anatase TiO2 [I41/amd], Se on O's site
functional: DD-RSH-CAM
(2+/0) CTL above the VBM: 3.21 eV
(2+/0) CTL below the CBM: 1.45 eV

ordered Ge0.25Si0.75 [P-4m2], Sb-on-Ge substitution (Sb_Ge), an ordered alloy
functional: r2SCAN with HSE06 band edges + a hydrogenic model with r2SCAN's band mass
remark: this method missed its lab check
(+/0) CTL above the VBM: 0.90 eV
(+/0) CTL below the CBM: 0.03 eV

zinc-blende cadmium sulphide, Ge-on-Cd substitution (Ge_Cd)
functional: HSE
(2+/0) CTL above the VBM: 1.50 eV
(2+/0) CTL below the CBM: 0.61 eV

A-lanthana, Zn-on-La substitution (Zn_La)
functional: DD-RSH-CAM
remark: r2SCAN misplaces the host's 4f levels; the host's gap may be too wide; this method missed its lab check
(+/−) CTL above the VBM: 2.10 eV
(+/−) CTL below the CBM: 4.18 eV
(−/3−) CTL above the VBM: 5.36 eV
(−/3−) CTL below the CBM: 0.93 eV

CuAu-ordered Ga0.5Al0.5As [P-4m2], O at an interstitial site (O_i), an ordered alloy
functional: r2SCAN with HSE06 band edges
remark: a lower state may be missing
(0/2−) CTL above the VBM: 1.10 eV
(0/2−) CTL below the CBM: 0.75 eV

sapphire (aluminum oxide), Au at an interstitial site (Au_i)
functional: DD-RSH-CAM
remark: a lower state may be missing; spin-orbit coupling matters here, and is left out; the carriers may be the host's own; less sure for a partly filled d or f shell; an unsure finite-size correction; a charge may not be stable; the host's gap may be too wide; the guest may have taken a host atom's site; this method missed its lab check
(5+/4+) CTL above the VBM: 1.45 eV
(5+/4+) CTL below the CBM: 8.53 eV

Se on Mo's site in free-standing monolayer MoSSe (Janus 2H)
functional: rev-vdW-DF2
remark: such values missed their lab check
(+/0) CTL above the VBM: 0.01 eV
(+/0) CTL below the CBM: 1.60 eV
(+1/0) transition level referenced to vacuum: -5.85 eV
(0/−) CTL above the VBM: 1.19 eV
(0/−) CTL below the CBM: 0.42 eV
(0/-1) transition level referenced to vacuum: -4.67 eV

monoclinic ZrO2 [P21/c], C on O's site next to C on O's site, in its lowest form at each charge
functional: DD-r2SCAN
remark: not checked against measurements
(2+/+) CTL above the VBM: 3.90 eV
pressure coefficient of the (+2/+1) transition level relative to the valence band maximum: -2 meV/GPa
pressure coefficient of the energy separation from the (+2/+1) level up to the CBM: 4 meV/GPa

Br_Se in free-standing monolayer 2H-WSe2
functional: r2SCAN+rVV10 + SOC
remark: such values missed their lab check
(+/0) CTL above the VBM: 0.87 eV
(+/0) CTL below the CBM: 0.54 eV
(+1/0) transition level referenced to vacuum: -4.21 eV
(0/−) CTL above the VBM: 1.49 eV
(0/−) CTL below the CBM: -0.08 eV
(0/-1) transition level referenced to vacuum: -3.60 eV

HfO2 [Pca21], C on O's site next to F on O's site, in its lowest form at each charge
functional: r²SCAN
remark: its two charges lie on unlike sites or axes; not checked against measurements
(+/−) CTL above the VBM: 2.08 eV
pressure coefficient of the (+1/-1) transition level relative to the valence band maximum: 1 meV/GPa
pressure coefficient of the energy separation from the (+1/-1) level up to the CBM: 10 meV/GPa

B4C (boron carbide) [Cm], Mo at an interstitial site (Mo_i)
functional: r2SCAN with HSE06 band edges
remark: a lower state may be missing; less sure for a partly filled d or f shell; the host's gap may be too narrow
(0/−) CTL above the VBM: 2.74 eV
(0/−) CTL below the CBM: 1.06 eV
(−/2−) CTL above the VBM: 3.14 eV
(−/2−) CTL below the CBM: 0.66 eV

Au on Se's site in free-standing monolayer 2H-MoSe2
functional: HSE
remark: such values missed their lab check
(+/0) CTL above the VBM: 0.70 eV
(+/0) CTL below the CBM: 1.28 eV
(+1/0) transition level referenced to vacuum: -5.02 eV
(0/−) CTL above the VBM: 1.50 eV
(0/−) CTL below the CBM: 0.47 eV
(0/-1) transition level referenced to vacuum: -4.22 eV